First-principles data

## a-SiO2 slab with 4.1 surface OH per nm², HfI4 adsorbed on a full inhibitor layer of acetic acid (bound by AcOH + OH* → C2H3O2* + H2O; 3.4 per nm²), less one molecule per cell,, lateral cell area: 1.45 nm²
transition-state theory on ωB97M-V//r²SCAN+rVV10 results
remark: not checked against measurements; one patch of a glass that a learned potential made; the slab has a lower form; with estimated vibrations
Arrhenius desorption activation energy of the intact molecule at 250 °C: 1.62 eV
lg(k_des/s⁻¹), molecular desorption, T = 150 °C: -1.1
lg(k_des/s⁻¹), molecular desorption, T = 250 °C: 2.6
lg(k_des/s⁻¹), molecular desorption, T = 350 °C: 5.1